Simulation summary

Q: What does r2SCAN+rVV10 shifted to the HSE06 gap give for Ba5Bi2OSe (P4/mmm, tetragonal)?
A: The refractive index n (λ → ∞) is 2.82, the electronic dielectric constant is 7.94, the index of refraction n for 589 nm light is 3.33, the optical birefringence (λ → ∞) is 0.032, the Δn(589 nm) is 0.372 and the E_onset (direct absorption, α = 1/μm) is 1.05 eV.

Task: estimate the r2SCAN shifted to the HSE06 gap result for Tl2CuPdF6 (I4/mmm, tetragonal).
Answer: refractive index n (λ → ∞) 1.99, electronic dielectric constant 3.98, index of refraction n for 589 nm light 2.10, optical birefringence (λ → ∞) 0.077, Δn(589 nm) 0.103 and νd 10